First-principles data

When Ca<sub>2</sub>Pd<sub>4</sub>Sb<sub>3</sub>As (No. 115) is calculated with r2SCAN, the nearest neighbours (Pd–Sb) is 2.58 Å, the nearest neighbours (Pd–As) is 2.62 Å and the nearest neighbours (Ca–Sb) is 3.42 Å.